1. Ir (space group Fm-3m), Mg on Ir's site at the coherent twin boundary on (111): DFT (r2SCAN) (remark: not checked against measurements) E_seg at the site nearest the fault plane, negative for binding -0.171 eV
2. I in place of one Nb atom 1.2 Å below the Si-terminated NbSi2(10-12) surface, I relaxes off the site: r²SCAN+rVV10 on rescaled rev-vdW-DF2 geometries (remark: the same calculation in rev-vdW-DF2 missed its lab check on pure metals; a host atom moved far off its site; reference state: a host atom moved far off its site) segregation energy relative to the equivalent site 4.1 Å below the surface (negative if this site is favored) -5.24 eV
3. ruthenium metal (space group #194), Cu substituting for Ru at the (10-12) coherent twin boundary: RPBE on r²SCAN geometries (remark: not checked against measurements; the reference site may not be converged) segregation energy E_seg at the fault-plane site with the smaller atomic volume, negative if segregation is favourable -0.388 eV
4. copper (space group #225), Li_Cu at the unstable stacking fault along the 1/6[11-2] slip path on (111): DFT (r2SCAN) (remark: not checked against measurements) E_seg at the site nearest the fault plane, negative for binding -0.035 eV, change in fault energy per 1% of sites, estimated for a dilute random solid solution -2.0 mJ/m²
5. As substituting for one Ni atom at a depth of 1.4 Å in Al-terminated NiAl(100): BEEF-vdW on rescaled rev-vdW-DF2 geometries (remark: the same calculation in rev-vdW-DF2 missed its lab check on pure metals; metastable, as the impurity lies over 1 eV lower away from the site) segregation energy relative to the equivalent site 4.3 Å below the surface (negative if this site is favored) -0.36 eV
6. Sb in place of one Ta atom 0.8 Å below the Si-terminated TaSi2(10-12) surface, Sb relaxes off the site: BEEF-vdW on rescaled rev-vdW-DF2 geometries (remark: the same calculation in rev-vdW-DF2 missed its lab check on pure metals; metastable, as the impurity lies lower away from the site; reference state: metastable, as a structure with a displaced host atom lies lower) segregation energy relative to the equivalent site 4.2 Å below the surface (negative if this site is favored) -3.56 eV
7. aluminium nitride (space group #216), P substituting for N at an intrinsic stacking fault (ISF) on (111), defect charge of 0: PBEsol on rescaled r²SCAN geometries (VASP) (remark: not checked against measurements) E_seg at the site nearest the fault plane, negative for binding 0.210 eV, ΔE_seg (most favorable site near the fault, negative = segregation favored) -0.043 eV
8. elemental silver (space group #225), Co_Ag at the unstable stacking fault along the 1/6[11-2] slip path on (111): RPBE on r²SCAN geometries (remark: not checked against measurements) E_seg at the site nearest the fault plane, negative for binding 0.036 eV, ΔE_seg (most favorable site near the fault, negative = segregation favored) 0.000 eV
9. Ni_Si defect 3.0 Å beneath the Co/Si-terminated (100) surface of CoSi: BEEF-vdW on rescaled rev-vdW-DF2 geometries (remark: the same calculation in rev-vdW-DF2 missed its lab check on pure metals) segregation energy relative to the equivalent site 4.4 Å below the surface (negative if this site is favored) -0.02 eV
10. gallium(III) arsenide (space group #216), substitutional Ge on the As site at the (111) extrinsic stacking fault, defect charge of -1: PBEsol on rescaled r²SCAN geometries (VASP) (remark: not checked against measurements; uncertain by about 0.005 eV from the potential step across the fault) dopant segregation energy at the site closest to the fault plane, taken from the side of the polar fault with the lower dopant energy, negative values meaning segregation is favored 0.012 eV, minimum segregation energy over sites near the planar fault, for the side of the polar fault on which the defect has the lower energy, negative if bound to the fault 0.009 eV
11. substitutional B at the Ti site 1.0 Å below the Si-terminated C54-TiSi₂(111) surface, axis convention a < b < c, B relaxes away from the substitutional site: BEEF-vdW on rescaled rev-vdW-DF2 geometries (remark: the same calculation in rev-vdW-DF2 missed its lab check on pure metals; the clean surface is partly reconstructed; a host atom moved far off its site; reference state: metastable, as the impurity lies lower away from the site) segregation energy relative to the equivalent site 4.7 Å below the surface (negative if this site is favored) -1.83 eV
12. carbon (space group #227), As substituting for C at the (111) coherent twin boundary, charge state 0, with its electron or hole retained, as under heavy doping: DFT (r2SCAN) (remark: not checked against measurements) E_seg at the site nearest the fault plane, negative for binding -0.149 eV
13. aluminium (space group #225), Fe substituting for Al at the (111) coherent twin boundary: RPBE on r²SCAN geometries (remark: not checked against measurements; the reference site may not be converged) E_seg at the site nearest the fault plane, negative for binding 0.028 eV, ΔE_seg (most favorable site near the fault, negative = segregation favored) -0.004 eV
14. carborundum (space group #186), N_Si at the (4,4) quadruple Shockley stacking fault (4SSF) on (0001), 4H, Zhdanov sequence towards the Si face, q = +1: HSE06 on r²SCAN geometries (VASP) (remark: not checked against measurements; uncertain by about 0.01 eV from the potential step across the fault) energy change on moving the guest from a bulk cubic site on its lower-energy side of the polar fault to the site nearest the fault plane (negative if bound) 0.186 eV, energy change on moving the guest from a bulk cubic site on its lower-energy side of the polar fault to the lowest-energy site near the fault (negative if bound) 0.106 eV
15. InN (space group P63mc), Sn on N's site at the I1 stacking fault on (0001), charge -1: HSE06 on r²SCAN geometries (remark: not checked against measurements) dopant segregation energy at the site closest to the fault plane, taken from the side of the polar fault with the lower dopant energy, negative values meaning segregation is favored -0.117 eV
16. InP (space group F-43m), Be on In's site at the antiphase boundary on (110), after sliding sideways from the ideal structure, charge -1: DFT (r2SCAN) (remark: not checked against measurements; the reference site may not be converged) E_seg at the site nearest the fault plane, negative for binding 0.130 eV, ΔE_seg (most favorable site near the fault, negative = segregation favored) 0.069 eV
17. molybdenum (space group #229), Al_Mo at the unstable stacking fault along the 1/2[11-1] slip path on (112): PBEsol on r²SCAN geometries (remark: not checked against measurements) E_seg at the site nearest the fault plane, negative for binding -0.364 eV
18. platinum (space group #225), Hf substituting for Pt at an intrinsic stacking fault (ISF) on (111): DFT (r2SCAN) (remark: not checked against measurements) E_seg at the site nearest the fault plane, negative for binding -0.123 eV, ΔE_seg (most favorable site near the fault, negative = segregation favored) -0.130 eV
19. Al-terminated RuAl(100) with one Al atom in the surface plane replaced by Ru: BEEF-vdW on rescaled rev-vdW-DF2 geometries (remark: the same calculation in rev-vdW-DF2 missed its lab check on pure metals; magnetic, but relaxed without spin; reference state: magnetic, but relaxed without spin) segregation energy relative to the equivalent site 5.8 Å below the surface (negative if this site is favored) 0.32 eV
20. Ta (space group Im-3m), Al on Ta's site at the top of the slip by 1/2[1-11] on (110): RPBE on r²SCAN geometries (remark: not checked against measurements) E_seg at the site nearest the fault plane, negative for binding -0.109 eV
21. Rh (space group Fm-3m), Ti on Rh's site at the intrinsic stacking fault on (111): DFT (r2SCAN) (remark: not checked against measurements) E_seg at the site nearest the fault plane, negative for binding -0.185 eV
22. rhodium aluminide (space group #221), Sc substituting for Al at the (110) antiphase boundary, R = 1/2[1-11], after in-plane sliding away from the ideal structure: RPBE on r²SCAN geometries (remark: not checked against measurements) E_seg at the site nearest the fault plane, negative for binding -0.042 eV
23. Mo in place of one Si atom 0.6 Å below the Ni-terminated δ-Ni2Si(100) surface, axes b < a < c: RPBE on rescaled rev-vdW-DF2 geometries (remark: the same calculation in rev-vdW-DF2 missed its lab check on pure metals; reference state: metastable, as a structure with a displaced host atom lies lower) segregation energy relative to the equivalent site 3.5 Å below the surface (negative if this site is favored) -0.16 eV
24. Si (space group Fd-3m), Ti on Si's site at the intrinsic stacking fault on (111), charge 0: PBEsol on rescaled r²SCAN geometries (VASP) (remark: not checked against measurements) E_seg at the site nearest the fault plane, negative for binding -0.088 eV